Simulation summary

## alpha-quartz SiO2 [P3221], F on O's site next to Hf on Si's site, net spin 0 μB at charge +1 and 1 μB at charge 0, in a metastable form at charge 0
r²SCAN results
remark: it has rearranged away from the named sites; one charge is never the lowest (negative U)
generalised configuration coordinate offset ΔQ between the +1 and 0 charge states: 9.74 amu^½ Å
largest atom displacement on changing charge state, +1/0: 0.62 Å

## adsorbate-free anatase TiO<sub>2</sub>(101), ordered monolayer of the carboxylic acid C7HF5O2 (R-COOH → RCOO* + H*, R = pentafluorophenyl, H* on a surface anion), 2.07 molecules per nm², 2 per cell
BEEF-vdW on rev-vdW-DF2 geometries results
remark: this kind of calculation missed its lab check; such changes were mostly too negative
ΔWF upon coating (vacuum-level offset, band bending not included): -0.51 eV

## θ-Al<sub>2</sub>O<sub>3</sub>, Ru interstitial, in the lowest form on its migration path
GGA-PBEsol results
remark: not checked against measurements
ΔV<sub>rel</sub> (q = +1, E<sub>F</sub> = E<sub>V</sub>): 14.9 Å3
V<sub>rel</sub> (q = +1, E<sub>F</sub> = CBM): 22.1 Å3

## pristine (0001) facet of β-phase Si<sub>3</sub>N<sub>4</sub>, adsorbed MgCp2 (with a ligand detached from its metal), coverage 0.67 per nm²
r²SCAN on r²SCAN+rVV10 geometries results
remark: the surface is metastable, as it has a lower form; partly dissociated, with a bond stretched by over 18%; at best metastable, as a reacted form is lower
E<sub>vac</sub>(with adsorbate) − E<sub>vac</sub>(without adsorbate): -0.93 eV

## O-deficient, Sr-doped monoclinic Hf<sub>0.5</sub>Zr<sub>0.5</sub>O<sub>2</sub> (P21/c), 6.25% of cation sites holding Sr and 3.12% of O sites empty for charge neutrality, clamped to the polar phase's (001) plane at +2% biaxial strain, in its own lowest orientation, one quasi-random Hf15Zr15Sr2O62 cell
GGA-PBEsol results
remark: not checked against measurements
total energy relative to the ferroelectric orthorhombic (Pca2_1) film: -53.3 meV per formula unit

## an extra Sc atom in amorphous sp²-bonded BN, charge +3, Fermi level at mid-gap, mean over cells' lowest sites
r²SCAN+rVV10 on r²SCAN geometries results
remark: not checked against measurements; the glass is a bond-switching model; the glass settled further in some cells
solution energy with respect to elemental bulk Sc: -0.19 eV
formation energy with μ_Sc set to the energy of an isolated Sc atom: -4.38 eV

## hexagonal La<sub>2</sub>O<sub>3</sub>, Zr on the La site paired with the H interstitial, in its lowest form at each charge
HSE results
remark: not checked against measurements
lowest principal value of the force dipole tensor at defect charge q = 0 (positive when it dilates the crystal): -2.2 eV
middle principal value of the elastic dipole tensor P<sub>ij</sub> at q = 0 (positive = expands the crystal): 0.6 eV
largest principal value of the elastic dipole tensor in charge state 0 (positive for lattice expansion): 4.6 eV

## wurtzite AlN [P63mc], Sc on Al's site next to interstitial N, charge +1, spin 1, about Cs symmetry, nucleus: Al with 4 N at 1.86 to 1.90 Å, 4.34 Å from the atom with the most spin, mean of 2 alike
r²SCAN on HSE06 geometries results
²⁷Al quadrupolar coupling constant: -3.05 MHz
net spin within the atom's Voronoi cell: 0.004 electrons

## rutile SnO2 [P42/mnm], interstitial Zr, in the lowest form on its migration path
GGA-PBEsol results
remark: not checked against measurements
ΔV<sub>rel</sub> (q = +4, E<sub>F</sub> = E<sub>V</sub>): 16.8 Å3
V<sub>rel</sub> (q = +4, E<sub>F</sub> = CBM): 51.1 Å3

## orthorhombic Rh<sub>2</sub>Si [Pnma], Co2Si-type structure, axes b < a < c, in shear on (010) along [100], other stresses relaxed
r²SCAN results
volumetric strain at a shear strain of 1.4%: 0.0 %
volumetric strain at a shear strain of 3.5%: 0.1 %
volumetric strain at a shear strain of 7%: 0.3 %
volumetric strain at a shear strain of 10.5%: 0.7 %
volumetric strain at a shear strain of 12.2%: 0.9 %
volumetric strain at a shear strain of 14%: 1.1 %

## pristine tetragonal W<sub>2</sub>N (001), isostructural with β-Mo<sub>2</sub>N, ordered monolayer of the thiol C12H26S (R-SH → RS* + ½ H2, R = dodecyl), 5.46 molecules per nm², 1 per cell
r²SCAN+rVV10 on rev-vdW-DF2 geometries results
remark: not checked against measurements
φ (uncoated substrate): 3.92 eV

## wurtzite GaN [P63mc], Be on Ga's site next to P on N's site, in its lowest form at each charge
HSE results
remark: not checked against measurements
ΔV<sub>rel</sub> (q = +1, E<sub>F</sub> = E<sub>V</sub>): 7.2 Å3
V<sub>rel</sub> (q = +1, E<sub>F</sub> = CBM): 13.3 Å3
dΔE_f/dε for (001) in-plane biaxial strain (positive in tension), q = +1, ε<sub>F</sub> = 0 at the VBM: -90 meV/%
strain derivative of the defect formation energy for uniaxial stress along [100] (tensile strain positive), charge state +1, E<sub>F</sub> at the VBM, minimum over defect orientations: -140 meV/%
maximum strain derivative of the defect formation energy over orientations, uniaxial tension along [100], charge state +1, Fermi level at the VBM: 88 meV/%